Computed values

[PBEsol] ScGaAl2N4 (P4mm) (remark: doubtful): electron band mass = 0.23 m0
[PBE] Bi₂Sb₄Se₆Te₃, ultrathin sheet: electron band mass = 0.10 m0
[TPSS] SnIn₈SiO₁₆ (P-1, No. 2), at 6 GPa: electron band mass = 0.22 m0
[PBEsol] Zn2HfTiO6 (C2/m): electron band mass = 1.21 m0
[PBE+D3(BJ)] Zn₄S₃O (Cm, No. 8), -1.2% biaxial strain in the (010) plane: electron band mass = 0.18 m0
[r²SCAN] CdZnSe₂ (P3m1, No. 156): electron band mass = 0.10 m0
[PBEsol] Ti₂SrBaO₆ (I4mm, No. 107) (remark: doubtful: the cell's symmetry or starting geometry may have kept it from a lower structure): electron band mass = 0.61 m0
[LDA] MoSeTe (P63mc): electron band mass = 0.53 m0
[PBEsol] ScCu2InO4 (C2/m), +3% uniaxial strain along [001]: electron band mass = 0.52 m0
[LDA] Al₄P₂AsSb (P-42m, No. 111): electron band mass = 0.22 m0
[PBEsol] AlInP₂ (P3m1, No. 156), on the lattice of InGaP2 (remark: doubtful): electron band mass = 0.38 m0
[rSCAN] HgPt₃O₆ (Cmmm, No. 65): electron band mass = 5.45 m0
[PBE+D3(BJ)] Li2GeTeO6 (R3), +1% biaxial strain in the (0001) plane: electron band mass = 0.54 m0
[PBEsol] HgBa₂B₂O₆ (R-3m, No. 166): electron band mass = 0.41 m0
[PBE] Ta₂LiRbO₆ (Pmm2, No. 25), +1% uniaxial strain along [100]: electron band mass = 0.49 m0
[MS2] LaKO₂ (R-3m, No. 166): electron band mass = 0.79 m0
[r²SCAN] NbPb₂ScO₆ (Pmm2, No. 25), -1.6% uniaxial strain along [010] (remark: doubtful): electron band mass = 0.94 m0
[PBEsol] TiZr₂HfO₈ (P-4m2, No. 115): electron band mass = 1.23 m0
[PBEsol] AlSb (F-43m, No. 216), +1% biaxial strain in the (111) plane (remark: doubtful): electron band mass = 0.16 m0; vs experiment: unstrained AlSb (F-43m): electron mass 0.3 m_e (optical)
[PBE+D3(BJ)] SiO2 (P6222), +2% biaxial strain in the (11-20) plane: electron band mass = 0.53 m0; vs experiment: SiO2 (amorphous): electron mass 0.5 m_e (film, tunnelling effective mass, thermally grown thin oxide, Fowler-Nordheim tunnelling)
[GLLB-SC] perovskite CdCsF₃, +1.2% uniaxial strain along [001]: electron band mass = 0.48 m0
[revPBE+D3(BJ)] Ga2Al3As5 (I-4m2), -0.8% biaxial strain in the (001) plane: electron band mass = 0.12 m0
[AM05] LiInSeTe (I212121), +1.5% biaxial strain in the (001) plane, other dimensions held: electron band mass = 0.21 m0
[PBEsol] GeSi₉ (R3m, No. 160): electron band mass = 0.26 m0
[LDA] Bi₅SbS₉, ultrathin sheet: electron band mass = 0.15 m0
[PBEsol] HfZnO3 (R32), +2.25% uniaxial strain along [0001]: electron band mass = 0.36 m0
[LDA] Sb₄S₃Se₃ (Pm, No. 6), -0.5% uniaxial strain along [010]: electron band mass = 0.38 m0
[RPBE] PdLi₂Br₄ (P4/mmm, No. 123): electron band mass = 0.69 m0
[r2SCAN+D3(BJ)] HfSn₂S₆ (P-3m1, No. 164): electron band mass = 0.54 m0
[PBEsol] MnLi₂Cl₄ (Cmmm, No. 65) (remark: doubtful): electron band mass = 1.79 m0
[rev-vdW-DF2] CuMoP2S6 (C2) (remark: doubtful: the gap is so narrow that the bands may be inverted): electron band mass = 0.95 m0
[LDA] InGa3Se3S (P3m1), at 1.5 GPa: electron band mass = 0.09 m0